Simulation summary

With vdW-DF-cx, we obtain for Mo3TaS7Te (#8) a formation energy of -1.06 eV per atom.
Calculations on MnMgCaO4 (#42) with PBE0 yield a largest spin moment on one atom of 2.805 μB.
With PBE+D3(BJ), we obtain for ScSbSe2Te (#160) (+1.5% uniaxial strain along [1-100]) a calculated smallest direct gap of 0.618 eV.
Calculations on Fe9PtPd2 (P4/mmm) (+0.5% biaxial strain in the (001) plane) with DFT (PBEsol) yield a density of states within about 0.4 eV of the Fermi level of 1.147 states/eV per atom, a spin polarisation near the Fermi level of -45.76 %, a largest spin moment on one atom of 2.676 μB, an energy relative to the unstrained cell of 0.123 meV/atom and a mean in-plane stress, positive in tension of 0.258 GPa.
Calculations on ZnNaP (#186) (on the lattice of NaSnP) with DFT (PBEsol) yield a lowest optical phonon at the zone centre (negative if imaginary) of -33.01 cm⁻¹.
With DFT (PBEsol), we obtain for Zr3La4O12 (#148) (-1% biaxial strain in the (0001) plane) a strain normal to the (0001) plane of 1.067 %.
Calculations on AlGa6Sb3As4 (#160) with PBE+D3 yield a calculated band gap of 0.00 eV.
With DFT (PBEsol), we obtain for NiCo3Si8 (#65) (+2% uniaxial strain along [010]) a lattice constant a of 7.463 Å, a lattice constant b of 10.87 Å, a lattice constant c of 3.736 Å, a density of 5.045 g/cm³, a mean distance to the nearest neighbour of 2.298 Å and a shortest distance from Co to its first shell of neighbours of 2.289 Å.
Calculations on NbMo2ReS8 (P-6m2) with revPBE yield a density of states within about 0.4 eV of the Fermi level of 0.393 states/eV per atom, a spin polarisation near the Fermi level of 9.41 % and a largest spin moment on one atom of 0.338 μB.
With DFT (PBE), we obtain for Sn3PO4F3 (R3) (-0.8% uniaxial strain along [1-100]) an energy relative to the unstrained cell of 0.207 meV/atom and a uniaxial stress, positive in tension of -0.155 GPa.
With DFT (PBE), we obtain for Al2GaN2P (#4) (+1% uniaxial strain along [100]) (remark: doubtful) a hole mass (harmonic mean over directions) of 0.480 m_e.
With RPBE, we obtain for cubic Y2O3 (Ia-3) a calculated smallest direct gap of 4.327 eV. In the lab, it shows a band gap of 5.8 eV.